Formula, Case, Method, Remark, BE(Co 2p3/2) relative to the Fermi edge with single-line experimental calibration [eV]
pristine cobalt (0001) substrate, "surface Co atom (bonded to 9 Co, and to Cl of the adsorbate; level with the adsorbate-free surface's top heavy atom; one of 6 alike) beside reacted MoOCl4 (split into Cl2MoO (on Co) and 2 × Cl (on Co)), adsorption density 1.19 nm⁻²", PBEsol ΔSCF on r2SCAN+rVV10 geometries, "its lab check passed, but had no case like this; its calibration, in a metal, may not carry over; other products may be lower; about the mean of a spin-split line", 778.15